Computed values

Q: What does r²SCAN+U give for Fe$_{4}$Ce$_{2}$Rb$_{2}$O$_{9}$ (No. 65)?
A: The formation energy per atom is -2.28 eV per atom.

Q: What does r²SCAN give for MgPd4Sn2 (R-3m)?
A: The real part of the relative permittivity at 633 nm is -7.7 and the optical dielectric constant (imaginary part, 633 nm) is 4.5.